Computed values

[LAK] BaPdSnSi2 (I4mm): mean density of states in a window of roughly ±0.2 eV centred on EF = 0.375 states/eV per atom
[WC] ScTi5 (P-62m), on the lattice of ScZr5: mean density of states in a window of roughly ±0.2 eV centred on EF = 1.761 states/eV per atom
[DFT-LDA] Y2ZnIn intermetallic (Amm2): mean density of states in a window of roughly ±0.2 eV centred on EF = 1.076 states/eV per atom, mean Fermi speed = 2.636 10⁵ m/s
[r2SCAN meta-GGA] PtPd2In3 intermetallic (P4/mmm): mean density of states in a window of roughly ±0.2 eV centred on EF = 0.332 states/eV per atom, ħω_p (directional average) = 7.305 eV, ħω_p,ab = 7.507 eV, unscreened plasma frequency along c = 6.883 eV, ρ × λ (directional average) = 10.12 10⁻¹⁶ Ω m², ρλ figure of merit for basal-plane transport = 9.561 10⁻¹⁶ Ω m²